GaAs (F4̄3m, no. 216), Be_i at the 90° Ga-core Shockley partial, Burgers vector 1/6⟨112⟩, line along ⟨110⟩, glide plane (111), core structure: glide set, with the double-period reconstruction, one defect per 16.0 Å of line | r²SCAN | d_min(Be–X) in bulk, X = any neighboring atom, charge state +2 2.41 Å | Löwdin partial charge of Be in the bulk for the +2 charge state 1.48 e
AlN (P6₃mc, no. 186), Be substituting for Al at an a-type threading edge dislocation (TED), Burgers vector 1/3⟨11-20⟩, line along [0001], glide plane (1-100), core structure: 4 ring, one defect per 10.0 Å of line | r²SCAN | distance between Be and its closest neighboring atom at the core, charge -1 1.62 Å | Löwdin atomic charge of Be at the dislocation core (defect charge state -1) 1.59 e | distance of the lowest-energy site from the dislocation core centre, charge state -1 2.4 Å | ΔV/V (Voronoi) of its most favorable site in the clean core (q = -1) -0.9 %